Formula  Case  Functional  Remark  Result
unsupported (0001) slab of corundum-type α-Al2O3 (space group R-3c) containing 8 cation layers  indexed on a 4.8 × 4.8 × 13.0 Å cell, with 1 × (O replaced by 2 Cl) on each face per 20 Å² cell  r2SCAN+rVV10  not checked against measurements  interlayer relaxation between cation layers 1 and 2 relative to the bulk (numbered from the surface, averaged over both faces) -1.7 %; interlayer relaxation between cation layers 2 and 3 relative to the bulk (numbered from the surface, averaged over both faces) 2.6 %; interlayer relaxation between cation layers 3 and 4 relative to the bulk (numbered from the surface, averaged over both faces) -0.5 %; interlayer relaxation between cation layers 4 and 5 relative to the bulk (numbered from the surface, averaged over both faces) 0.0 %
a free-standing (010) film of 6 cation layers cut from antipolar orthorhombic (Pbca) HfO2  indexed on a 10.0 × 5.2 × 5.0 Å cell, bare  r2SCAN+rVV10  this method missed its lab check  interlayer relaxation between cation layers 1 and 2 relative to the bulk (numbered from the surface, averaged over both faces) -4.2 %; interlayer relaxation between cation layers 2 and 3 relative to the bulk (numbered from the surface, averaged over both faces) 0.5 %; interlayer relaxation between cation layers 3 and 4 relative to the bulk (numbered from the surface, averaged over both faces) 0.2 %
I41/amd TiO2 (anatase) as a freestanding (101) slab 4 cation layers thick  2×1 cell, with 5 H2O taken up on each face per 39 Å² cell  r2SCAN+rVV10  not checked against measurements  interlayer relaxation between cation layers 1 and 2 relative to the bulk (numbered from the surface, averaged over both faces) 0.1 %; interlayer relaxation between cation layers 2 and 3 relative to the bulk (numbered from the surface, averaged over both faces) -0.3 %
freestanding (101)-oriented ZrO2 thin film 4 cation layers thick, cut from the ferroelectric orthorhombic Pca2_1 phase  polar axis c, with 1 × (OH⁻ added on the positive face and H⁺ added on the negative face) per 37 Å² cell  r2SCAN+rVV10  not checked against measurements  cation layer 1–2 spacing change vs. bulk (layer 1 at the positive polar face) -11.7 %; cation layer 2–3 spacing change vs. bulk (layer 1 at the positive polar face) 6.8 %; cation layer 3–4 spacing change vs. bulk (layer 1 at the positive polar face) -12.2 %